Relaxed structures from a DFT study of O2 adsorbed on bare TaC(100)

They can include metastable forms and reference structures, such as a clean host or a free molecule. Learned potentials proposed many of the starting structures, and made any amorphous part.

A slab (C52O2Ta52), relaxed in r2SCAN+rVV10 with the first 52 atoms held:
106
Lattice="11.3545 0 0 0 11.3545 0 0 0 24" pbc="T T F"
C 0 0 5
Ta 2.184 0.437 5
C 4.367 0.873 5
Ta 6.551 1.31 5
C 8.734 1.747 5
Ta 10.918 2.184 5
C 1.747 2.62 5
Ta 3.93 3.057 5
C 6.114 3.494 5
Ta 8.298 3.93 5
C 10.481 4.367 5
Ta 1.31 4.804 5
C 3.494 5.241 5
Ta 5.677 5.677 5
C 7.861 6.114 5
Ta 10.044 6.551 5
C 0.873 6.987 5
Ta 3.057 7.424 5
C 5.241 7.861 5
Ta 7.424 8.298 5
C 9.608 8.734 5
Ta 0.437 9.171 5
C 2.62 9.608 5
Ta 4.804 10.044 5
C 6.987 10.481 5
Ta 9.171 10.918 5
Ta 0 0 7.227
C 2.184 0.437 7.227
Ta 4.367 0.873 7.227
C 6.551 1.31 7.227
Ta 8.734 1.747 7.227
C 10.918 2.184 7.227
Ta 1.747 2.62 7.227
C 3.93 3.057 7.227
Ta 6.114 3.494 7.227
C 8.298 3.93 7.227
Ta 10.481 4.367 7.227
C 1.31 4.804 7.227
Ta 3.494 5.241 7.227
C 5.677 5.677 7.227
Ta 7.861 6.114 7.227
C 10.044 6.551 7.227
Ta 0.873 6.987 7.227
C 3.057 7.424 7.227
Ta 5.241 7.861 7.227
C 7.424 8.298 7.227
Ta 9.608 8.734 7.227
C 0.437 9.171 7.227
Ta 2.62 9.608 7.227
C 4.804 10.044 7.227
Ta 6.987 10.481 7.227
C 9.171 10.918 7.227
Ta 2.117 0.406 9.411
Ta 6.551 1.314 9.381
Ta 10.929 2.127 9.394
Ta 3.942 3.055 9.381
Ta 8.288 3.942 9.384
Ta 1.312 4.8 9.376
Ta 5.68 5.671 9.38
Ta 10.064 6.571 9.396
Ta 3.045 7.419 9.4
Ta 7.426 8.301 9.393
Ta 0.436 9.206 9.442
Ta 4.79 10.037 9.375
Ta 9.242 10.935 9.399
C 4.354 0.869 9.478
C 8.732 1.752 9.474
C 1.75 2.612 9.476
C 6.115 3.492 9.473
C 10.48 4.361 9.475
C 3.494 5.236 9.468
C 7.867 6.12 9.475
C 0.874 6.983 9.479
C 5.241 7.86 9.467
C 9.605 8.742 9.463
C 2.624 9.603 9.496
C 6.989 10.487 9.472
C 0.003 11.349 9.478
Ta 4.364 0.887 11.535
Ta 8.711 1.759 11.534
Ta 1.752 2.627 11.535
Ta 6.114 3.497 11.535
Ta 10.466 4.37 11.531
Ta 3.518 5.229 11.526
Ta 7.862 6.115 11.537
Ta 5.254 7.843 11.528
Ta 9.515 8.765 11.529
Ta 6.956 10.493 11.525
Ta 0.887 6.922 11.58
C 3.104 7.384 11.624
Ta 2.659 9.617 11.598
C 2.184 0.434 11.712
C 6.542 1.313 11.71
C 10.908 2.225 11.698
C 3.927 3.046 11.711
C 8.297 3.942 11.712
C 1.306 4.819 11.701
C 5.679 5.672 11.707
C 10.047 6.571 11.741
C 7.404 8.305 11.733
C 4.777 10.042 11.706
C 9.133 10.934 11.682
C 0.335 9.21 11.809
Ta 11.305 0.092 12.157
O 1.141 8.655 12.834
O 11.318 0.059 13.886

A slab (C52O2Ta52), relaxed in rev-vdW-DF2 with the first 52 atoms held:
106
Lattice="11.3795 0 0 0 11.3795 0 0 0 24.0528" pbc="T T F"
C 0 0 5.011
Ta 2.189 0.438 5.011
C 4.377 0.875 5.011
Ta 6.565 1.313 5.011
C 8.753 1.751 5.011
Ta 10.942 2.189 5.011
C 1.751 2.626 5.011
Ta 3.939 3.064 5.011
C 6.128 3.502 5.011
Ta 8.316 3.939 5.011
C 10.504 4.377 5.011
Ta 1.313 4.815 5.011
C 3.502 5.253 5.011
Ta 5.69 5.69 5.011
C 7.878 6.128 5.011
Ta 10.066 6.565 5.011
C 0.875 7.002 5.011
Ta 3.064 7.44 5.011
C 5.253 7.878 5.011
Ta 7.44 8.316 5.011
C 9.629 8.753 5.011
Ta 0.438 9.191 5.011
C 2.626 9.629 5.011
Ta 4.815 10.066 5.011
C 7.002 10.504 5.011
Ta 9.191 10.942 5.011
Ta 0 0 7.243
C 2.189 0.438 7.243
Ta 4.377 0.875 7.243
C 6.565 1.313 7.243
Ta 8.753 1.751 7.243
C 10.942 2.189 7.243
Ta 1.751 2.626 7.243
C 3.939 3.064 7.243
Ta 6.128 3.502 7.243
C 8.316 3.939 7.243
Ta 10.504 4.377 7.243
C 1.313 4.815 7.243
Ta 3.502 5.253 7.243
C 5.69 5.69 7.243
Ta 7.878 6.128 7.243
C 10.066 6.565 7.243
Ta 0.875 7.002 7.243
C 3.064 7.44 7.243
Ta 5.253 7.878 7.243
C 7.44 8.316 7.243
Ta 9.629 8.753 7.243
C 0.438 9.191 7.243
Ta 2.626 9.629 7.243
C 4.815 10.066 7.243
Ta 7.002 10.504 7.243
C 9.191 10.942 7.243
Ta 2.189 0.438 9.404
Ta 6.566 1.314 9.415
Ta 10.932 2.185 9.411
Ta 3.937 3.094 9.416
Ta 8.302 3.935 9.408
Ta 1.333 4.843 9.423
Ta 5.651 5.68 9.417
Ta 10.105 6.575 9.416
Ta 3.042 7.412 9.423
Ta 7.455 8.321 9.408
Ta 0.44 9.161 9.416
Ta 4.824 10.07 9.411
Ta 9.19 10.941 9.415
C 4.373 0.884 9.496
C 8.751 1.75 9.496
C 1.746 2.628 9.488
C 6.123 3.503 9.504
C 10.503 4.376 9.489
C 3.498 5.254 9.539
C 7.878 6.128 9.497
C 0.879 7.001 9.539
C 5.253 7.879 9.489
C 9.633 8.752 9.504
C 2.63 9.627 9.489
C 7.005 10.505 9.496
C 0.003 11.371 9.496
Ta 0.001 0 11.562
Ta 4.375 0.876 11.562
Ta 8.75 1.748 11.568
Ta 1.738 2.614 11.556
Ta 6.12 3.505 11.577
Ta 10.491 4.365 11.556
C 1.278 4.765 11.61
Ta 7.877 6.128 11.558
C 3.099 7.489 11.61
Ta 5.265 7.891 11.556
Ta 9.636 8.75 11.577
Ta 2.638 9.641 11.556
Ta 7.005 10.506 11.568
C 2.189 0.438 11.727
C 6.561 1.316 11.742
C 10.937 2.183 11.738
C 8.304 3.939 11.733
C 7.452 8.316 11.733
C 4.819 10.071 11.738
C 9.195 10.939 11.742
C 3.925 3.066 11.751
Ta 3.485 5.261 11.801
C 5.686 5.701 11.75
C 10.071 6.554 11.75
Ta 0.892 6.994 11.802
C 0.452 9.189 11.751
O 2.788 5.726 13.637
O 1.588 6.527 13.636

A slab (C52O2Ta52), relaxed in vdW-DF2 with the first 52 atoms held:
106
Lattice="11.6168 0 0 0 11.6168 0 0 0 24.5544" pbc="T T F"
C 0 0 5.115
Ta 2.235 0.447 5.115
C 4.468 0.893 5.115
Ta 6.702 1.34 5.115
C 8.936 1.787 5.115
Ta 11.17 2.235 5.115
C 1.787 2.68 5.115
Ta 4.021 3.128 5.115
C 6.255 3.575 5.115
Ta 8.49 4.021 5.115
C 10.723 4.468 5.115
Ta 1.34 4.915 5.115
C 3.575 5.362 5.115
Ta 5.808 5.808 5.115
C 8.043 6.255 5.115
Ta 10.276 6.702 5.115
C 0.893 7.148 5.115
Ta 3.128 7.596 5.115
C 5.362 8.043 5.115
Ta 7.596 8.49 5.115
C 9.83 8.936 5.115
Ta 0.447 9.383 5.115
C 2.68 9.83 5.115
Ta 4.915 10.276 5.115
C 7.148 10.723 5.115
Ta 9.383 11.17 5.115
Ta 0 0 7.394
C 2.235 0.447 7.394
Ta 4.468 0.893 7.394
C 6.702 1.34 7.394
Ta 8.936 1.787 7.394
C 11.17 2.235 7.394
Ta 1.787 2.68 7.394
C 4.021 3.128 7.394
Ta 6.255 3.575 7.394
C 8.49 4.021 7.394
Ta 10.723 4.468 7.394
C 1.34 4.915 7.394
Ta 3.575 5.362 7.394
C 5.808 5.808 7.394
Ta 8.043 6.255 7.394
C 10.276 6.702 7.394
Ta 0.893 7.148 7.394
C 3.128 7.596 7.394
Ta 5.362 8.043 7.394
C 7.596 8.49 7.394
Ta 9.83 8.936 7.394
C 0.447 9.383 7.394
Ta 2.68 9.83 7.394
C 4.915 10.276 7.394
Ta 7.148 10.723 7.394
C 9.383 11.17 7.394
Ta 2.234 0.447 9.591
Ta 6.707 1.329 9.599
Ta 11.164 2.24 9.595
Ta 4.005 3.197 9.613
Ta 8.474 4.018 9.594
Ta 1.395 4.993 9.628
Ta 5.724 5.791 9.608
Ta 10.361 6.719 9.609
Ta 3.074 7.517 9.628
Ta 7.611 8.492 9.594
Ta 0.463 9.313 9.613
Ta 4.921 10.27 9.596
Ta 9.378 11.181 9.599
C 4.462 0.902 9.718
C 8.939 1.792 9.718
C 1.781 2.692 9.724
C 6.252 3.574 9.72
C 10.731 4.472 9.723
C 3.569 5.363 9.692
C 8.042 6.255 9.713
C 0.899 7.147 9.692
C 5.354 8.038 9.723
C 9.833 8.936 9.72
C 2.687 9.819 9.724
C 7.146 10.718 9.718
C 0.007 11.608 9.719
Ta 0.009 0.002 11.811
Ta 4.46 0.892 11.811
Ta 8.942 1.787 11.817
Ta 1.784 2.696 11.82
Ta 6.256 3.568 11.817
Ta 10.728 4.478 11.819
Ta 8.043 6.255 11.802
Ta 5.357 8.032 11.819
Ta 9.829 8.942 11.817
Ta 2.684 9.815 11.82
Ta 7.144 10.723 11.817
C 2.234 0.447 11.975
C 6.699 1.34 11.976
C 11.168 2.235 11.967
C 4.021 3.111 11.962
C 8.489 4.026 11.969
C 1.327 4.895 11.994
C 5.824 5.812 11.964
C 10.261 6.698 11.964
C 3.142 7.615 11.995
C 7.596 8.485 11.969
C 0.447 9.399 11.962
C 4.917 10.275 11.967
C 9.386 11.17 11.976
Ta 3.606 5.341 12.49
Ta 0.863 7.169 12.49
O 3.672 5.295 14.245
O 0.795 7.215 14.245

A slab (C52O2Ta52), relaxed in RPBE with the first 52 atoms held:
106
Lattice="11.4601 0 0 0 11.4601 0 0 0 24.2232" pbc="T T F"
C 0 0 5.047
Ta 2.204 0.441 5.047
C 4.408 0.881 5.047
Ta 6.612 1.322 5.047
C 8.815 1.763 5.047
Ta 11.02 2.204 5.047
C 1.763 2.644 5.047
Ta 3.966 3.085 5.047
C 6.171 3.526 5.047
Ta 8.375 3.966 5.047
C 10.579 4.408 5.047
Ta 1.322 4.849 5.047
C 3.526 5.29 5.047
Ta 5.73 5.73 5.047
C 7.934 6.171 5.047
Ta 10.137 6.612 5.047
C 0.881 7.052 5.047
Ta 3.085 7.493 5.047
C 5.29 7.934 5.047
Ta 7.493 8.375 5.047
C 9.697 8.815 5.047
Ta 0.441 9.256 5.047
C 2.644 9.697 5.047
Ta 4.849 10.137 5.047
C 7.052 10.579 5.047
Ta 9.256 11.02 5.047
Ta 0 0 7.294
C 2.204 0.441 7.294
Ta 4.408 0.881 7.294
C 6.612 1.322 7.294
Ta 8.815 1.763 7.294
C 11.02 2.204 7.294
Ta 1.763 2.644 7.294
C 3.966 3.085 7.294
Ta 6.171 3.526 7.294
C 8.375 3.966 7.294
Ta 10.579 4.408 7.294
C 1.322 4.849 7.294
Ta 3.526 5.29 7.294
C 5.73 5.73 7.294
Ta 7.934 6.171 7.294
C 10.137 6.612 7.294
Ta 0.881 7.052 7.294
C 3.085 7.493 7.294
Ta 5.29 7.934 7.294
C 7.493 8.375 7.294
Ta 9.697 8.815 7.294
C 0.441 9.256 7.294
Ta 2.644 9.697 7.294
C 4.849 10.137 7.294
Ta 7.052 10.579 7.294
C 9.256 11.02 7.294
Ta 2.204 0.441 9.47
Ta 6.613 1.324 9.482
Ta 11.009 2.2 9.478
C 1.758 2.647 9.55
Ta 3.965 3.118 9.484
Ta 8.359 3.962 9.475
Ta 1.345 4.878 9.489
Ta 5.689 5.72 9.485
Ta 10.179 6.623 9.484
Ta 3.062 7.463 9.489
Ta 7.509 8.38 9.475
Ta 0.442 9.224 9.484
Ta 4.859 10.142 9.478
Ta 9.255 11.018 9.482
C 4.404 0.89 9.557
C 8.813 1.762 9.558
C 6.166 3.528 9.566
C 10.578 4.407 9.552
C 3.522 5.292 9.604
C 7.934 6.171 9.559
C 0.886 7.05 9.604
C 5.29 7.935 9.552
C 9.702 8.814 9.566
C 2.648 9.695 9.551
C 7.055 10.579 9.558
C 0.003 11.452 9.557
Ta 0.001 0.001 11.636
Ta 4.406 0.881 11.636
Ta 8.812 1.76 11.642
Ta 1.751 2.631 11.629
Ta 10.564 4.396 11.63
Ta 7.933 6.171 11.631
Ta 5.303 7.947 11.63
Ta 2.657 9.711 11.629
Ta 7.055 10.581 11.642
Ta 6.163 3.53 11.653
C 1.285 4.797 11.694
C 3.123 7.545 11.694
Ta 9.705 8.812 11.653
C 2.204 0.441 11.816
C 6.608 1.325 11.833
C 11.015 2.198 11.828
C 3.953 3.087 11.841
C 8.363 3.966 11.823
C 5.726 5.742 11.84
C 10.142 6.599 11.84
C 7.506 8.376 11.823
C 0.455 9.255 11.841
C 4.854 10.142 11.828
C 9.26 11.016 11.833
Ta 3.506 5.3 11.885
Ta 0.901 7.042 11.886
O 2.808 5.768 13.743
O 1.599 6.572 13.742

A slab (C52O2Ta52), relaxed in rev-vdW-DF2 with the first 52 atoms held:
106
Lattice="11.3795 0 0 0 11.3795 0 0 0 24.0528" pbc="T T F"
C 0 0 5.011
Ta 2.189 0.438 5.011
C 4.377 0.875 5.011
Ta 6.565 1.313 5.011
C 8.753 1.751 5.011
Ta 10.942 2.189 5.011
C 1.751 2.626 5.011
Ta 3.939 3.064 5.011
C 6.128 3.502 5.011
Ta 8.316 3.939 5.011
C 10.504 4.377 5.011
Ta 1.313 4.815 5.011
C 3.502 5.253 5.011
Ta 5.69 5.69 5.011
C 7.878 6.128 5.011
Ta 10.066 6.565 5.011
C 0.875 7.002 5.011
Ta 3.064 7.44 5.011
C 5.253 7.878 5.011
Ta 7.44 8.316 5.011
C 9.629 8.753 5.011
Ta 0.438 9.191 5.011
C 2.626 9.629 5.011
Ta 4.815 10.066 5.011
C 7.002 10.504 5.011
Ta 9.191 10.942 5.011
Ta 0 0 7.243
C 2.189 0.438 7.243
Ta 4.377 0.875 7.243
C 6.565 1.313 7.243
Ta 8.753 1.751 7.243
C 10.942 2.189 7.243
Ta 1.751 2.626 7.243
C 3.939 3.064 7.243
Ta 6.128 3.502 7.243
C 8.316 3.939 7.243
Ta 10.504 4.377 7.243
C 1.313 4.815 7.243
Ta 3.502 5.253 7.243
C 5.69 5.69 7.243
Ta 7.878 6.128 7.243
C 10.066 6.565 7.243
Ta 0.875 7.002 7.243
C 3.064 7.44 7.243
Ta 5.253 7.878 7.243
C 7.44 8.316 7.243
Ta 9.629 8.753 7.243
C 0.438 9.191 7.243
Ta 2.626 9.629 7.243
C 4.815 10.066 7.243
Ta 7.002 10.504 7.243
C 9.191 10.942 7.243
Ta 2.148 0.378 9.433
Ta 6.576 1.317 9.408
Ta 10.954 2.135 9.42
Ta 3.944 3.06 9.41
Ta 8.312 3.946 9.413
Ta 1.313 4.814 9.406
Ta 5.694 5.683 9.413
Ta 10.062 6.569 9.41
Ta 3.052 7.493 9.42
Ta 7.43 8.312 9.408
Ta 0.478 9.251 9.433
Ta 4.75 10.052 9.417
Ta 9.255 10.956 9.418
C 4.37 0.872 9.502
C 8.756 1.751 9.499
C 1.756 2.617 9.503
C 6.125 3.499 9.497
C 10.508 4.368 9.498
C 3.497 5.261 9.498
C 7.88 6.13 9.497
C 0.87 7.011 9.503
C 5.25 7.878 9.499
C 9.636 8.757 9.502
C 2.621 9.63 9.5
C 7.003 10.504 9.494
C 0.005 11.378 9.5
Ta 4.376 0.87 11.57
Ta 8.751 1.757 11.568
Ta 1.754 2.62 11.571
Ta 6.125 3.502 11.567
Ta 10.507 4.378 11.563
Ta 3.499 5.25 11.563
Ta 7.88 6.127 11.567
Ta 0.872 7.008 11.571
Ta 5.254 7.872 11.568
Ta 9.629 8.758 11.57
Ta 7.003 10.504 11.557
C 2.203 0.458 11.731
C 6.566 1.308 11.727
C 10.941 2.209 11.712
C 3.94 3.062 11.725
C 8.319 3.94 11.735
C 1.313 4.814 11.731
C 5.687 5.689 11.735
C 10.065 6.567 11.725
C 3.065 7.42 11.712
C 7.44 8.32 11.727
C 0.422 9.171 11.731
C 4.834 10.07 11.714
C 9.172 10.938 11.714
Ta 11.356 0.017 12.162
Ta 2.65 9.612 12.162
O 11.294 0.059 13.899
O 2.711 9.57 13.899

A slab (C52O2Ta52), relaxed in vdW-DF2 with the first 52 atoms held:
106
Lattice="11.6168 0 0 0 11.6168 0 0 0 24.5544" pbc="T T F"
C 0 0 5.115
Ta 2.235 0.447 5.115
C 4.468 0.893 5.115
Ta 6.702 1.34 5.115
C 8.936 1.787 5.115
Ta 11.17 2.235 5.115
C 1.787 2.68 5.115
Ta 4.021 3.128 5.115
C 6.255 3.575 5.115
Ta 8.49 4.021 5.115
C 10.723 4.468 5.115
Ta 1.34 4.915 5.115
C 3.575 5.362 5.115
Ta 5.808 5.808 5.115
C 8.043 6.255 5.115
Ta 10.276 6.702 5.115
C 0.893 7.148 5.115
Ta 3.128 7.596 5.115
C 5.362 8.043 5.115
Ta 7.596 8.49 5.115
C 9.83 8.936 5.115
Ta 0.447 9.383 5.115
C 2.68 9.83 5.115
Ta 4.915 10.276 5.115
C 7.148 10.723 5.115
Ta 9.383 11.17 5.115
Ta 0 0 7.394
C 2.235 0.447 7.394
Ta 4.468 0.893 7.394
C 6.702 1.34 7.394
Ta 8.936 1.787 7.394
C 11.17 2.235 7.394
Ta 1.787 2.68 7.394
C 4.021 3.128 7.394
Ta 6.255 3.575 7.394
C 8.49 4.021 7.394
Ta 10.723 4.468 7.394
C 1.34 4.915 7.394
Ta 3.575 5.362 7.394
C 5.808 5.808 7.394
Ta 8.043 6.255 7.394
C 10.276 6.702 7.394
Ta 0.893 7.148 7.394
C 3.128 7.596 7.394
Ta 5.362 8.043 7.394
C 7.596 8.49 7.394
Ta 9.83 8.936 7.394
C 0.447 9.383 7.394
Ta 2.68 9.83 7.394
C 4.915 10.276 7.394
Ta 7.148 10.723 7.394
C 9.383 11.17 7.394
Ta 2.18 0.369 9.629
Ta 6.717 1.343 9.593
Ta 11.187 2.164 9.613
Ta 4.027 3.122 9.596
Ta 8.483 4.033 9.599
Ta 1.34 4.915 9.59
Ta 5.814 5.797 9.599
Ta 10.27 6.708 9.596
Ta 3.111 7.665 9.613
Ta 7.581 8.486 9.594
Ta 0.501 9.461 9.628
Ta 4.83 10.26 9.608
Ta 9.468 11.186 9.608
C 4.46 0.889 9.724
C 8.94 1.787 9.72
C 1.794 2.67 9.725
C 6.252 3.569 9.718
C 10.73 4.459 9.719
C 3.568 5.371 9.719
C 8.045 6.26 9.719
C 0.887 7.16 9.725
C 5.358 8.042 9.72
C 9.837 8.94 9.724
C 2.675 9.831 9.693
C 7.149 10.723 9.713
C 0.006 11.615 9.693
Ta 4.463 0.883 11.819
Ta 8.935 1.793 11.816
Ta 1.79 2.666 11.821
Ta 6.25 3.574 11.817
Ta 10.732 4.469 11.811
Ta 3.566 5.36 11.811
Ta 8.048 6.255 11.817
Ta 0.891 7.164 11.82
Ta 5.363 8.036 11.817
Ta 9.834 8.946 11.819
Ta 7.149 10.723 11.802
C 2.248 0.466 11.995
C 6.702 1.336 11.97
C 11.17 2.25 11.962
C 4.023 3.127 11.967
C 8.492 4.022 11.977
C 1.341 4.915 11.976
C 5.805 5.808 11.977
C 10.275 6.702 11.967
C 3.128 7.579 11.962
C 7.595 8.494 11.97
C 0.433 9.364 11.996
C 4.931 10.28 11.964
C 9.367 11.166 11.964
Ta 11.586 0.021 12.492
Ta 2.711 9.809 12.493
O 11.521 0.065 14.247
O 2.777 9.765 14.248

A slab (C52O2Ta52), relaxed in RPBE with the first 52 atoms held:
106
Lattice="11.4601 0 0 0 11.4601 0 0 0 24.2232" pbc="T T F"
C 0 0 5.047
Ta 2.204 0.441 5.047
C 4.408 0.881 5.047
Ta 6.612 1.322 5.047
C 8.815 1.763 5.047
Ta 11.02 2.204 5.047
C 1.763 2.644 5.047
Ta 3.966 3.085 5.047
C 6.171 3.526 5.047
Ta 8.375 3.966 5.047
C 10.579 4.408 5.047
Ta 1.322 4.849 5.047
C 3.526 5.29 5.047
Ta 5.73 5.73 5.047
C 7.934 6.171 5.047
Ta 10.137 6.612 5.047
C 0.881 7.052 5.047
Ta 3.085 7.493 5.047
C 5.29 7.934 5.047
Ta 7.493 8.375 5.047
C 9.697 8.815 5.047
Ta 0.441 9.256 5.047
C 2.644 9.697 5.047
Ta 4.849 10.137 5.047
C 7.052 10.579 5.047
Ta 9.256 11.02 5.047
Ta 0 0 7.294
C 2.204 0.441 7.294
Ta 4.408 0.881 7.294
C 6.612 1.322 7.294
Ta 8.815 1.763 7.294
C 11.02 2.204 7.294
Ta 1.763 2.644 7.294
C 3.966 3.085 7.294
Ta 6.171 3.526 7.294
C 8.375 3.966 7.294
Ta 10.579 4.408 7.294
C 1.322 4.849 7.294
Ta 3.526 5.29 7.294
C 5.73 5.73 7.294
Ta 7.934 6.171 7.294
C 10.137 6.612 7.294
Ta 0.881 7.052 7.294
C 3.085 7.493 7.294
Ta 5.29 7.934 7.294
C 7.493 8.375 7.294
Ta 9.697 8.815 7.294
C 0.441 9.256 7.294
Ta 2.644 9.697 7.294
C 4.849 10.137 7.294
Ta 7.052 10.579 7.294
C 9.256 11.02 7.294
Ta 2.161 0.378 9.5
Ta 6.623 1.326 9.475
Ta 11.032 2.148 9.488
Ta 3.972 3.08 9.477
Ta 8.37 3.974 9.481
Ta 1.322 4.848 9.473
Ta 5.735 5.723 9.481
Ta 10.133 6.617 9.477
Ta 3.073 7.549 9.488
Ta 7.481 8.37 9.475
Ta 0.484 9.319 9.5
Ta 4.78 10.123 9.484
Ta 9.325 11.034 9.485
C 4.4 0.878 9.566
C 8.819 1.763 9.562
C 1.768 2.635 9.566
C 6.168 3.523 9.559
C 10.583 4.399 9.56
C 3.522 5.298 9.56
C 7.936 6.174 9.559
C 0.877 7.062 9.566
C 5.286 7.934 9.562
C 9.704 8.819 9.566
C 2.639 9.699 9.563
C 7.052 10.579 9.557
C 0.006 11.458 9.563
Ta 4.408 0.876 11.646
Ta 8.812 1.77 11.643
Ta 1.766 2.638 11.647
Ta 6.168 3.527 11.642
Ta 10.582 4.41 11.638
Ta 3.523 5.287 11.638
Ta 7.936 6.17 11.642
Ta 0.878 7.059 11.647
Ta 5.293 7.927 11.643
Ta 9.697 8.821 11.646
Ta 7.053 10.579 11.631
C 2.221 0.464 11.828
C 6.612 1.318 11.817
C 11.017 2.227 11.802
C 3.969 3.084 11.814
C 8.377 3.968 11.826
C 1.323 4.848 11.822
C 5.728 5.729 11.826
C 10.136 6.613 11.814
C 3.087 7.47 11.802
C 7.493 8.379 11.817
C 0.423 9.233 11.829
C 4.87 10.142 11.804
C 9.235 11.016 11.804
Ta 11.432 0.02 12.269
Ta 2.672 9.677 12.269
O 11.361 0.068 14.011
O 2.743 9.629 14.011
